First-principles data

Crystal & Symmetry & Case & Method & Result \\
\hline
orthorhombic Mo2Cu3Ag3 & Amm2 & - & AM05 & electronic density of states near the Fermi level (within about 0.2 eV) 0.867 states/eV per atom \\
L21 CrCo2Al & - & ε_biax = +2% in the (001) plane & LDA & electronic density of states near the Fermi level (within about 0.2 eV) 1.094 states/eV per atom; average band velocity magnitude at EF 1.159 10⁵ m/s; DOS spin polarization near EF 95.59 %; max. atomic spin moment ms 1.425 μ_B \\
MoNiCu & I4mm & - & r²SCAN & electronic density of states near the Fermi level (within about 0.2 eV) 0.636 states/eV per atom; average band velocity magnitude at EF 4.657 10⁵ m/s \\
Sc3AlC & P63/mmc & - & MS-PBEl & electronic density of states near the Fermi level (within about 0.2 eV) 0.269 states/eV per atom \\
orthorhombic NbTiSi2 & Amm2 & - & SG4 & electronic density of states near the Fermi level (within about 0.2 eV) 0.588 states/eV per atom; average band velocity magnitude at EF 3.880 10⁵ m/s; isotropically averaged Drude plasma energy 4.375 eV; direction-averaged ρλ 11.71 10⁻¹⁶ Ω m² \\
cubic LaAl & Pm-3m & cell parameters taken from YAl & GGA-PBEsol & electronic density of states near the Fermi level (within about 0.2 eV) 0.492 states/eV per atom; average band velocity magnitude at EF 4.148 10⁵ m/s \\
tetragonal BaAu2BAs & I4mm & cell parameters taken from BaIr2BAs & r2SCAN-L & electronic density of states near the Fermi level (within about 0.2 eV) 0.488 states/eV per atom \\
FeCu4S4 & I-42m & - & HSE & electronic density of states near the Fermi level (within about 0.2 eV) 0.259 states/eV per atom; DOS spin polarization near EF 92.82 %; max. atomic spin moment ms 3.599 μ_B \\